r2SCAN gives the (001) facet of orthorhombic PaVO5 [No. 57] a surface energy σ of 0.88 J/m².

r2SCAN predicts that the (111) surface of CoNi2Si3 [Cmmm] has a surface energy σ of 1.92 J/m².

r2SCAN predicts that the (100) facet of orthorhombic SrCa2Ti2O7 [No. 36] has a surface energy σ of 0.96 J/m².

r2SCAN gives the (100) facet of monoclinic Li2ZnSiS4 [No. 7] a surface energy σ of 0.52 J/m².

r2SCAN gives the (001) surface of Sr2Sc7Hf2In3C3O2 [P4mm] a surface energy σ of 0.38 J/m².

r2SCAN gives the (001) facet of tetragonal V2Re [No. 136] a surface energy σ of 2.94 J/m².

r2SCAN gives the (114) facet of tetragonal LaPt2Si [No. 141] a surface energy σ of 1.16 J/m².

r²SCAN+rVV10 predicts that the (101) facet of orthorhombic Rb2ZnO2 [No. 72] has a surface energy σ of 0.55 J/m².

r2SCAN gives the (110) facet of triclinic Bi11PtTa3MoO28 [No. 1] (remark: may be polar) a surface energy σ of 0.60 J/m².

r2SCAN gives the (010) facet of MnP-type IrSi a surface energy σ of 2.04 J/m².

r2SCAN predicts that the (10-11) facet of rhombohedral Cu3HfTa3O12 [No. 161] has a surface energy σ of 0.87 J/m².

r2SCAN predicts that the (01-12) facet of rhombohedral ordered MnGe0.25Si0.75 [No. 146] has a surface energy σ of 1.56 J/m².